First-principles data

Compound	Space group	Case	Method	Remark	Result	experimental value
Cd2HgSeTe2	Imm2, orthorhombic	(010) facet, film thickness 9.2 Å	DFT-r2SCAN	-	theoretical smallest direct gap 1.273 eV	-
ScAu2	I4/mmm	(001) surface, 13.2 Å film	DFT-r2SCAN	-	theoretical band gap 0.00 eV	-
Zr5CN4	I4/mmm, tetragonal	(110) facet, film thickness 4.6 Å	DFT (LDA)	-	work function 2.94 eV	-
Zn2GeP2Cl2	C2, monoclinic	two-dimensional (2D) nanosheet, layer number N = 1	PBE+D3(BJ)	-	mean distance to the nearest neighbour 2.284 Å; height between the outermost atoms 3.085 Å; lattice constant a 5.352 Å; lattice constant b 5.468 Å	-
24H-CdI2	P3m1, trigonal	two-dimensional (2D) nanosheet, 2-layer	r2SCAN+D3(BJ)	-	mean electron mass 0.46 electron masses	-
ordered Hg0.2Zn0.8Se0.4S0.2Te0.4	R3m, rhombohedral	-	PET-OMAD-S (machine-learned potential)	-	volume 25.0 Å³ per atom	-
HfTaN2	P-6m2, hexagonal	-	DFT-r2SCAN	-	lattice constant a 3.028 Å; lattice constant c 5.556 Å	-
NbVP2	Imm2, orthorhombic	(010) facet, film thickness 4.9 Å	DFT-PBE	-	work function 4.58 eV	-
orthorhombic tridymite (SiO2)	C222_1, orthorhombic	(110) facet, film thickness 4.4 Å	DFT-PBE	-	surface energy 0.53 J/m²	SiO2 (amorphous): mean surface energy 0.27 J/m² (surface enthalpy)
HfSTe	P3m1, trigonal	two-dimensional (2D) nanosheet, 2-layer	PBE+D3(BJ)	doubtful	work function 4.83 eV	-
Cr3Te4	C2/m	(110) surface, 3.7 Å film	DFT-PBE	-	density of states within about 0.2 eV of the Fermi level 0.422 states/eV per atom; spin polarisation near the Fermi level 100 %; largest spin moment on one atom 4.241 μB	-
MgIr2Si	Fm-3m, cubic	-	DFT-PBEsol	-	volume 13.3 Å³ per atom	-